DFT results

| Compound | Symmetry | System | Method | Result |
|---|---|---|---|---|
| Ba$_2$Ir$_3$O$_9$ | No. 197 | F replacing O (site 1 of 2), sublattice concentration 1/18 | DFT-r2SCAN | lattice constant a 9.448 angstrom; mean distance between the dopant and its 2 nearest neighbours 2.184 angstrom; volumetric strain based on volume per atom -0.124 % |
| Pb$_2$SnSe$_2$Te | No. 164 | - | DFT-r2SCAN | lattice constant a 4.415 angstrom; unit cell dimension c 10.83 angstrom |